First-principles data

With PET-MAD-S 1.6 (machine-learned potential), we obtain for ZnCd3SeTe3 [Pmm2] (remark: without LO-TO splitting) a top zone-centre optical mode of 187 cm-1.
Calculations on Ba4GeP [P4/mmm] (applied [110]–[001] shear of +3.6%) with DFT-r2SCAN (remark: without LO-TO splitting) yield a top zone-centre optical mode of 188 cm-1.
Calculations on Mg2Pt6B [Fm-3m] with DFT-PBEsol (remark: without LO-TO splitting) yield a top zone-centre optical mode of 635 cm-1.
With DFT-PBEsol, we obtain for PdInSb [Fmmm] (remark: without LO-TO splitting) a top zone-centre optical mode of 179 cm-1.
Calculations on ordered Cd0.5Zn0.5S [P-4m2] (+1.6% uniaxial deformation along [001]) with DFT-PBEsol (remark: without LO-TO splitting) yield a top zone-centre optical mode of 307 cm-1.
With DFT-PBEsol, we obtain for SrPtZn [P63/mmc] (at the lattice parameters of BaPtZn) (remark: without LO-TO splitting) a top zone-centre optical mode of 178 cm-1.
With rev-vdW-DF2, we obtain for ZnSn2C3N6 [C2/m] (P = 16 GPa) (remark: without LO-TO splitting) a top zone-centre optical mode of 2029 cm-1.
With DFT-HSE06, we obtain for In2Te5 [I4/m] ((001)-plane biaxial strain: -3%) (remark: without LO-TO splitting) a top zone-centre optical mode of 195 cm-1.